DFT results

Ir in Fm-3m, Al-H pair (Al on Ir's site and interstitial H), 108-site supercell / PBEsol on rescaled r2SCAN geometries (remark: not checked against measurements; only an order of magnitude, with no vibrational entropy) / log₁₀ K_pair at 100 °C (dilute-limit equilibrium ratio of pair concentration to the product of isolated-solute concentrations, all per host atom): 2.1 / log₁₀ K_pair at 400 °C (dilute-limit equilibrium ratio of pair concentration to the product of isolated-solute concentrations, all per host atom): 1.8
bare Mo(110), reaction Hacac → acac* + H* (by O-H scission; Hacac = acetylacetone (enol)), 1.12 nm² cell / optB88-vdW//r2SCAN+rVV10 (remark: r2SCAN+rVV10 missed its lab check on barriers) / surface reaction barrier starting from the adsorbed state: 0.55 eV / ETS − E(separated reactants): -1.88 eV
the reaction CHC* + O* → C2* + OH* on Ru(0001) / rev-vdW-DF2 / C-H bond length in the transition state (breaking bond): 1.44 Å / H-O separation at the saddle point for the nascent bond: 1.22 Å / TS imaginary mode frequency with a frozen slab (absolute value): 1492 cm^-1 / Q_ads^TS (Bader, net): -1.41 e / ΔZPE‡ (forward): -0.15 eV
clean TiN(100) surface, full inhibitor layer of methanethiol (bound by MeSH → CH3S* + ½ H2), 1.78 nm² periodic slab, molecular surface concentration 6.2 nm⁻² / rev-vdW-DF2//r2SCAN+rVV10 (remark: r2SCAN+rVV10 missed its lab check on layers' densities and losses; its electronic state is in doubt) / reaction energy per molecule, averaged over the layer: -1.05 eV / adsorption reaction energy of the weakest-bound molecule in the layer (negative = exothermic): -0.51 eV
distorted cubic TaN(100) without adsorbates, O atom (in CHO2; bonded to C, and to Ta of the surface; one of 2 alike) of reacted HCOOH (split into CHO2 (on Ta) and H (on N)), adsorbate coverage of 0.65 per nm² / r2SCAN on r2SCAN+rVV10 geometries (remark: the thin slab distorts; the surface is metastable, as it has a lower form; other products may be lower) / ground-state Bader charge of O: -1.24 e / Q_Bader of O (final state, incl. core-hole charge): -0.76 e / ΔN_Bader of the adsorbate (core-hole state minus ground state, overestimates charge transfer): 0.70
(0001) face of low quartz (SiO2), initially adsorbate-free and closed by Si–O–Si linkages, with HCl adsorbed to an areal density of 7.0 nm⁻², 1.44 nm² slab cell / HSE06//r2SCAN+rVV10 (remark: a rebuilt layer, which a real surface needn't reach) / energy of the highest occupied electronic state in the slab's upper half, with the vacuum level at zero: -8.89 eV / conduction band minimum of the slab's upper half relative to vacuum: -1.44 eV
interstitial O at the coincidence interface of C54 TiSi2(001) with bcc Ta(110), one solute atom per 1.18 nm², matched at 6:15 surface cells, rotated by 10.7°, Ta strained by 1.6% and 0.2%, with a the shortest axis and c the longest / r2SCAN meta-GGA (remark: not checked against measurements; an idealized interface, with no sites tried inside the Ta; the conductor would break within itself first) / free-surface segregation energy from an interstitial site in bulk TiSi2 (negative if bound) (solute on the Ta fracture surface): -4.32 eV
amorphous indium gallium oxide with an atomic In:Ga ratio of 1:1, O atom (bonded to 4 In; 2.99 Å from the defect) at an O vacancy holding one H (charge +1; as H on metal; the missing O was bonded to 3 In; nearest metals In at 2.0 Å, In at 2.1 Å, In at 2.5 Å, Ga at 3.2 Å and In at 3.5 Å) / LAK on r2SCAN geometries (remark: such values missed their lab check; a learned potential made the glass) / ¹⁷O quadrupolar coupling constant C_Q: 1.37 MHz
[CoCl4(H2O)2]⁻ + Cl⁻ = [CoCl5(H2O)]²⁻ + H2O (aqueous) / PBE0-D3(BJ)/SMD//B3LYP-D4 with no outer waters (remark: the same calculation in ωB97M-V/SMD missed its lab check; the method's mean absolute error on like measurements is 8.8 log units; a closed shell was kept, though an open one is lower; a structure keeps a stray imaginary mode; a species may have a lower form) / log K for binding at 25 °C: -0.8
a single Ir adatom at a B step (with a triangular microfacet) of Rh(111) / transition-state theory on RPBE with PBEsol's prefactor (remark: the same calculation in r2SCAN+rVV10 missed its lab check on barriers; the adatom is metastable, as it's lower once it enters or rearranges the surface; the prefactor is assumed, and may be tenfold off) / kex,down per path (T = 25 °C): 3.4e+10 s⁻¹ / kex,down per path (T = 100 °C): 7.7e+10 s⁻¹
solid In(CH2tBu)(acac)(Me) (CH2tBu has SMILES CC(C)(C)[CH2-]), molecular crystal, space group P21/c, 4 formula units per primitive cell / rev-vdW-DF2 (remark: this method missed its lab check on differences between like compounds) / ΔZPE of sublimation: -4.5 kJ/mol
single gas-phase pair of neutral Kr and Pb atoms, lowest-lying state found, measured from the free-atom dissociation limit / scalar-relativistic PBE0 (remark: not checked against measurements) / interaction energy at a separation of 0.8 Å: 683.7 eV / interaction energy at a separation of 0.9 Å: 424.6 eV / interaction energy at a separation of 1 Å: 270.0 eV
Si(111) with a monolayer of H (one on each outermost Si atom), etch step (*Si)Si(OH)3 + H2O(g) + H2O(g) → *SiH + H2O(g) + Si(OH)4(g) (H2O breaking the last Si-Si back bond, with a second H2O as the proton's relay; once the site has reacted with 2 H2O), A_cell = 1.15 nm² / HSE06-D3(BJ)//r2SCAN+rVV10 with a CCSD(T) cluster correction (remark: r2SCAN+rVV10 missed its lab check on barriers; may include the relief of strain in an etched pit) / backward barrier from a reaction intermediate: 2.66 eV
reduced-density amorphous InGaZnO4 (ρ = 4.75 g cm⁻³), Zn atom (bonded to 4 O; 2.34 Å from the defect) at interstitial H (charge -1; as a hydroxyl; nearest metals Zn at 2.3 Å, In at 2.6 Å, In at 2.7 Å, In at 2.8 Å and Ga at 2.9 Å) / r2SCAN meta-GGA (remark: not checked against measurements; a learned potential made the glass; metals trap two of the electrons, and in HSE06 such forms are almost never as stable as charge +1; includes a lasting rearrangement of the glass; without the cell's charged background, about 0.2 eV higher per unit of positive charge; with the core hole its sign may differ) / initial-state contribution to the Zn 1s binding energy shift from the average over Zn atoms in the defect-free film: -0.05 eV / initial-state Zn 1s core-level shift (CLS) from the same atom's binding energy in the pristine structure: -0.24 eV
rhombohedral Bi2Te3 in R-3m, point defect B_Bi / DD-RSH-CAM (remark: a further charge may be stable; this method missed its lab check) / stable dopant charge state q (the only one): 0.00 e
gas-phase ion-pair formation e⁻ + MgCl(NHtBu) → Mg(NHtBu)⁺ (rearranged) + Cl⁻ + e⁻ / B2GP-PLYP-D3(BJ)//ωB97X-D3(BJ) (remark: not checked against measurements) / thermochemical onset at 0 K: 7.93 eV
wurtzite AlN in P63mc, interstitial N next to interstitial N, charge 0 / r2SCAN meta-GGA (remark: such values missed their lab check) / initial-state ΔBE(N 1s) vs. defect-free crystal (single atom at r = 2.9 Å from defect center): -0.47 eV / initial-state ΔBE(N 1s) vs. defect-free crystal (single atom at r = 3.1 Å from defect center): 0.28 eV / initial-state ΔBE(N 1s) vs. defect-free crystal (single atom at r = 3.2 Å from defect center): -0.25 eV
amorphous Ga2O3, Ga atom (bonded to 5 O at 1.92 to 2.05 Å), defect-free, quenched sample 4 / HSE06 on r2SCAN geometries (remark: such values missed their lab check; a learned potential made the glass; the sign means little, as η is near 1) / nuclear quadrupole coupling constant C_Q of ⁷¹Ga: -20.1 MHz
monoclinic ZrO2, point defect Re_Zr, total magnetic moment 2 μB for q = +1 and 3 μB for q = 0 / r2SCAN meta-GGA (remark: a lower electronic state was found; such energies were too low in their lab check) / vertical emission energy for radiative electron capture at charge state +1: 0.28 eV / vertical absorption energy for exciting an electron from the defect at charge 0 to the conduction band: 3.03 eV
gaseous AlH(AsH3), name: (arsine)hydridoaluminium / ωB97M-V//ωB97X-D3(BJ) (remark: the neutral has a lower form) / ground-state spin multiplicity (2S + 1): 1
bilayer of MoSSe (S-Mo-Se from the bottom) in AbA BcB stacking, stacking written from the bottom layer up, anion sites capitalized / rev-vdW-DF2 (remark: not checked against measurements) / VBM energy with the top-side vacuum level set to zero: -4.765 eV / conduction band minimum relative to the top vacuum level: -3.852 eV
gas-phase dissociation GeMeCl2 → GeCl2 + CH3 / r2SCAN-D4//ωB97X-D3(BJ) (remark: not checked against measurements) / ΔE_diss(0 K): 1.24 eV
amorphous HfO2 with 6.7×10¹⁴ OH/cm², reaction O-H* + Ru(EtCp)2 → O-Ru(EtCp)* + EtCpH (Ru(EtCp)2 = bis(ethylcyclopentadienyl)ruthenium) at a full inhibitor layer of butylphosphonic acid (bound by BuPO3H2 + OH* → PC4H10O3* + H2O; 3.3 per nm²), less one molecule per cell,, in-plane cell area 1.19 nm² / optB88-vdW//r2SCAN+rVV10 (remark: not checked against measurements; one patch of a glass that a learned potential made) / energy change of reaction from isolated reactants to adsorbed products: 0.21 eV / reaction energy from the separated reactants to the separated products: 0.99 eV
(100) ScF3 at the fivefold site, reaction Sc* + 3 F* + 2 HCOOH(g) → Sc vacancy + ScF(HCOO)2(g) + 2 HF(g) at a top Sc atom (originally bonded to 5 F), 1.62 nm² slab cell / ωB97M-V//r2SCAN+rVV10 (remark: r2SCAN+rVV10 missed its lab check on which materials etch; the vacancy's form may be peculiar to r2SCAN+rVV10) / ΔE_rxn per atom removed (overall reaction): 4.98 eV